Sn2ZrSiGe4 (Cm), Cm atomic arrangement with 0% mixed pairs by PET-OMAD-S (machine-learned potential) => shear modulus (Hill average) 20.02 GPa, Young's modulus (Hill average) 53.95 GPa, highest zone-centre vibration of the computed cell 519.0 cm⁻¹, Poisson's ratio (Hill average) 0.348, longitudinal speed of sound in a polycrystal 3.961 km/s, transverse speed of sound in a polycrystal 1.914 km/s
CsLiCoF4 (P4/mmm) by PET-OMat-S (machine-learned potential) (remark: not the ground state) => shear modulus (Hill average) 8.90 GPa, Young's modulus (Hill average) 24.61 GPa, elastic constant C11 95.63 GPa, elastic constant C12 31.21 GPa, elastic constant C13 12.12 GPa, elastic constant C33 42.36 GPa
LiBiO3 (R-3c) by SevenNet-0+D3(BJ) (machine-learned potential) => shear modulus (Hill average) 51.63 GPa, Young's modulus (Hill average) 132.6 GPa, elastic constant C11 183.7 GPa, elastic constant C12 77.94 GPa, elastic constant C13 70.05 GPa, elastic constant C33 130.7 GPa
CdHg2Zn5Te8 (Pm) by PET-OMat-S (machine-learned potential) => shear modulus (Hill average) 17.46 GPa, Young's modulus (Hill average) 45.49 GPa, Poisson's ratio (Hill average) 0.302, longitudinal speed of sound in a polycrystal 3.201 km/s, transverse speed of sound in a polycrystal 1.704 km/s, elastic Debye temperature 178.3 K
NiAgCu2 (R3m) by EAM (force field) => shear modulus (Hill average) 28.23 GPa, Young's modulus (Hill average) 78.37 GPa, elastic constant C11 159.2 GPa, elastic constant C12 92.80 GPa, elastic constant C13 86.48 GPa, elastic constant C33 208.4 GPa
Li2NbOsS6 (R-3) by MACE-MPA-0 (machine-learned potential) => shear modulus (Hill average) 25.25 GPa, Young's modulus (Hill average) 66.38 GPa, elastic constant C11 89.20 GPa, elastic constant C12 33.04 GPa, elastic constant C13 49.59 GPa, elastic constant C33 100.9 GPa
LiGaTe2 (R3m), constrained to the LiInTe2 lattice by PET-OMat-S (machine-learned potential) => shear modulus (Hill average) 8.84 GPa, Young's modulus (Hill average) 21.41 GPa, elastic constant C11 32.09 GPa, elastic constant C12 13.65 GPa, elastic constant C13 2.72 GPa, elastic constant C33 17.71 GPa
BaSnO2S (P4/mmm) by SevenNet-0 (machine-learned potential) => shear modulus (Hill average) 53.44 GPa, Young's modulus (Hill average) 136.2 GPa, elastic constant C11 178.6 GPa, elastic constant C12 104.2 GPa, elastic constant C13 36.32 GPa, elastic constant C33 199.1 GPa
Cd2SSe (P3m1) by r²SCAN => shear modulus (Hill average) 15.69 GPa, Young's modulus (Hill average) 43.04 GPa, elastic constant C11 78.00 GPa, elastic constant C12 47.52 GPa, elastic constant C13 41.00 GPa
AlSc2N3 (P-3m1) by MACE-MPA-0 (machine-learned potential) => shear modulus (Hill average) 142.6 GPa, Young's modulus (Hill average) 350.1 GPa, elastic constant C11 421.9 GPa, elastic constant C12 131.4 GPa, elastic constant C13 86.75 GPa, elastic constant C33 471.2 GPa
LaGe2TaO8 (I-4m2) by PBE => shear modulus (Hill average) 62.78 GPa, Young's modulus (Hill average) 167.1 GPa, elastic constant C11 288.9 GPa, elastic constant C12 52.44 GPa, elastic constant C13 113.0 GPa
Sc2V2PtCu (P4/mmm) by PET-OMat-S (machine-learned potential) => shear modulus (Hill average) 32.79 GPa, Young's modulus (Hill average) 88.34 GPa, elastic constant C11 116.5 GPa, elastic constant C12 80.29 GPa, elastic constant C13 90.04 GPa, elastic constant C33 112.8 GPa
V3Al2N (P4132) by PET-OMat-S (machine-learned potential) => shear modulus (Hill average) 115.6 GPa, Young's modulus (Hill average) 287.4 GPa, elastic constant C11 319.4 GPa, elastic constant C12 119.6 GPa, elastic constant C44 127.5 GPa, Poisson's ratio (Hill average) 0.243
Hf2N2Se (P-3m1) by SevenNet-0 (machine-learned potential) => shear modulus (Hill average) 53.20 GPa, Young's modulus (Hill average) 144.1 GPa, elastic constant C11 252.8 GPa, elastic constant C12 147.1 GPa, elastic constant C13 113.5 GPa, elastic constant C33 234.2 GPa
InSc2N3 (I4/mmm), constrained to the YSc2N3 lattice by r²SCAN => shear modulus (Hill average) 110.5 GPa, Young's modulus (Hill average) 267.3 GPa, elastic constant C11 326.2 GPa, elastic constant C12 21.53 GPa, elastic constant C13 106.5 GPa
PbRu3O8 (Cmmm) by SevenNet-0 (machine-learned potential) => shear modulus (Hill average) 56.51 GPa, Young's modulus (Hill average) 153.6 GPa